First-principles data

CsCl-type ZrZn, Cu<sub>Zn</sub>, 1 in 16
functional: r2SCAN+D3(BJ)-ATM
calculated energy of the lowest unoccupied state relative to the highest occupied state: 0.000 eV

Ga3 In1 La2 Ni4 (space group #115), neutral La<sub>Ga</sub> (4-fold site), 30-atom cell
functional: HISS
density of states within about 0.4 eV of the Fermi energy: 0.515 states/eV per atom

Sc2CoAs (space group Amm2), (010) surface, 10.7 Å film
functional: r2SCAN+rVV10
work function φ: 3.99 eV

Al2 Ga5 In1 N8 (space group #115), S<sub>N</sub> (next to 1 Al and 3 Ga), 1 in 16
functional: r2SCAN+D4
remark: doubtful
substitutional energy: 2.07 eV

In2GaP2As (space group Pm), neutral P vacancy (site 4 of 4), 24-atom cell, from the pure elements
functional: DFT-PBEsol
defect formation enthalpy ΔH<sub>f</sub>: 2.47 eV

Cu1 Ga1 Zn3(1 0 0) surface (space group #63), 6.4 Å film
functional: MS1
remark: doubtful: it includes the strain energy of another functional's geometry
surface energy γ: 0.91 J/m^2

Heusler PrAu2In, (1 1 0) facet, 5.0 Å film
functional: PET-OMat-S (machine-learned potential)
surface energy γ: 0.77 J/m^2

Pt5 Rh4(1 0 0) surface (space group #139), 8.2 Å film
functional: DFT-HSE06
remark: doubtful: the k-mesh, or the interpolation on it, may be too coarse
density of states within about 0.2 eV of the Fermi energy: 0.921 states/eV per atom

Mg4 Pt2 Y1(0 0 1) surface (space group #136), 6.7 Å film
functional: DFT-HSE06
work function φ: 3.68 eV

Ca1 Ir1 Mg2 (space group #63)
functional: MACE-MPA-0 (machine-learned potential)
remark: without LO-TO splitting
top zone-centre optical mode: 285 cm-1

Ge5 Si1 (space group #157), Al<sub>Si</sub>, 1 in 6
functional: r2SCAN+D3(BJ)-ATM
calculated largest E<sub>g</sub> near the Fermi energy: 0.217 eV
calculated energy of the lowest unoccupied state relative to the highest occupied state: 0.000 eV

Fe1 Ti4 Zn1(1 1 0) surface (space group #123), 8.3 Å film
functional: DFT-PBEsol
work function φ: 4.19 eV